Within PBEsol on HSE06 geometries, a complex of Na on the Mg site and Li on the Mg site in cubic MgO in Fm-3m (charge 0, spin 1, about C2v symmetry, nucleus: Mg with 6 O at 2.02 to 2.14 Å, 2.14 Å from the atom with the most spin, mean of 2 alike) (remark: HSE06, which gave the structure, may spread the hole too far; the isotropic part lacks core polarization) is found to have a ²⁵Mg Fermi contact term a_iso of 1.41 MHz and an anisotropic ²⁵Mg hyperfine coupling constant b (A∥ = a + 2b) of -0.22 MHz.

Within optB88-vdW//rev-vdW-DF2, the reaction IrCp(CO)2* → IrCp(CO)* + CO* on Ir(100) (remark: the same calculation in rev-vdW-DF2 missed its lab check; an adsorbate's ring lies on the surface, and has nearly left its metal; it probably has a faster way to split; no saddle, as the path falls straight to the products) is found to have an energy barrier of the proposed pathway from the adsorbed reactant of 0.10 eV.